Within DFT-PBE, a film, in (100) orientation, of Y3Au2 (about 8 Å thick, with Ag for the outermost Au) is found to have a D(E) averaged from about 0.2 eV below to about 0.2 eV above EF of 1.226 states/eV per atom. Within DFT-PBEsol, a film, in (100) orientation, of Na3Sn (about 10 Å thick, with La for the outermost Na) is found to have a D(E) averaged from about 0.2 eV below to about 0.2 eV above EF of 0.950 states/eV per atom. A (10-10) slab of ruthenium (Ru) (11.6 Å film) was studied in DFT-PBEsol, where its D(E) averaged from about 0.2 eV below to about 0.2 eV above EF equals 1.153 states/eV per atom. Within DFT (LDA), SnSi2CGe2 [Imm2] is found to have a D(E) averaged from about 0.2 eV below to about 0.2 eV above EF of 0.203 states/eV per atom. Within rev-vdW-DF2, Ni3Al4(110) [C2/m] (10.8 Å film) is found to have a D(E) averaged from about 0.2 eV below to about 0.2 eV above EF of 0.533 states/eV per atom. A film, in (10-10) orientation, of zirconium nitride (ZrN) (about 8 Å thick) was studied in DFT-r2SCAN, where its D(E) averaged from about 0.2 eV below to about 0.2 eV above EF equals 0.354 states/eV per atom. dhcp cobalt(0001) [P63/mmc] (6.1 Å film) was studied in DFT-PBE, where its D(E) averaged from about 0.2 eV below to about 0.2 eV above EF equals 1.199 states/eV per atom, its spin polarisation in the vicinity of the Fermi level equals -74.65 % and its largest on-site spin moment equals 1.740 μB. Pt2Si3(11-20) [P63/mmc] (7.9 Å film) was studied in DFT-PBE (remark: doubtful), where its D(E) averaged from about 0.2 eV below to about 0.2 eV above EF equals 0.328 states/eV per atom. Within r2SCAN+D3(BJ), rock salt lanthanum monoselenide(110) (8.5 Å film) is found to have a D(E) averaged from about 0.2 eV below to about 0.2 eV above EF of 0.686 states/eV per atom. A (110) slab of titanium aluminide (TiAl) [Pmmm] (9.5 Å film) was studied in DFT-PBE, where its D(E) averaged from about 0.2 eV below to about 0.2 eV above EF equals 1.142 states/eV per atom. Within DFT-PBE, FeCoNi(001) [P2/m] (18.2 Å film) is found to have a D(E) averaged from about 0.2 eV below to about 0.2 eV above EF of 0.897 states/eV per atom, a spin polarisation in the vicinity of the Fermi level of -66.21 % and a largest on-site spin moment of 2.867 μB. Within DFT-PBEsol, the (110) surface of MnFePtGa [F-43m] (4.2 Å film) is found to have a D(E) averaged from about 0.2 eV below to about 0.2 eV above EF of 1.330 states/eV per atom, a spin polarisation in the vicinity of the Fermi level of -66.16 % and a largest on-site spin moment of 4.017 μB. PbSiGe2 [R3m] was studied in PBE+rVV10L, where its D(E) averaged from about 0.2 eV below to about 0.2 eV above EF equals 0.139 states/eV per atom. The (010) surface of Ti2HfCN2 [Imm2] (6.5 Å film) was studied in RPBE, where its D(E) averaged from about 0.2 eV below to about 0.2 eV above EF equals 0.350 states/eV per atom. The (100) surface of RhGe [Pnma] (5.7 Å film) was studied in DFT-PBEsol (remark: doubtful), where its D(E) averaged from about 0.2 eV below to about 0.2 eV above EF equals 0.678 states/eV per atom. Al2Cu(001) [C2/m] (4.5 Å film) was studied in r2SCAN+rVV10, where its D(E) averaged from about 0.2 eV below to about 0.2 eV above EF equals 0.430 states/eV per atom. nickel monosilicide (NiSi) [Pmmn] was studied in DFT (LDA), where its D(E) averaged from about 0.2 eV below to about 0.2 eV above EF equals 0.272 states/eV per atom and its mean magnitude of the group velocity on the Fermi surface equals 5.907 10⁵ m/s. Within DFT-PBEsol, TiP-type zirconium monoarsenide(11-20) (9.5 Å film) is found to have a D(E) averaged from about 0.2 eV below to about 0.2 eV above EF of 0.570 states/eV per atom. Within r2SCAN+rVV10, the (010) surface of NbWSi4 [Cmmm] (8.0 Å film) is found to have a D(E) averaged from about 0.2 eV below to about 0.2 eV above EF of 0.382 states/eV per atom. Within DFT-PBE, Fe3Co2Ni [Cmmm] is found to have a D(E) averaged from about 0.2 eV below to about 0.2 eV above EF of 0.982 states/eV per atom, a spin polarisation in the vicinity of the Fermi level of -71.90 % and a largest on-site spin moment of 2.736 μB. A (110) film of Hf2Au (about 9 Å thick, with Zn for the outermost Au) was studied in DFT-r2SCAN, where its D(E) averaged from about 0.2 eV below to about 0.2 eV above EF equals 1.152 states/eV per atom. Within DFT-PBE, Fe3Ni2(001) [C2/m] (16.5 Å film) is found to have a D(E) averaged from about 0.2 eV below to about 0.2 eV above EF of 0.908 states/eV per atom, a spin polarisation in the vicinity of the Fermi level of -56.21 % and a largest on-site spin moment of 2.740 μB. Within DFT-PBEsol, a film, in (11-20) orientation, of AlCu (about 10 Å thick, with Sn for the outermost Al) is found to have a D(E) averaged from about 0.2 eV below to about 0.2 eV above EF of 0.223 states/eV per atom. Within DFT-PBE, HfZrTi2N4(100) [I4/mmm] (11.0 Å film) is found to have a D(E) averaged from about 0.2 eV below to about 0.2 eV above EF of 0.395 states/eV per atom.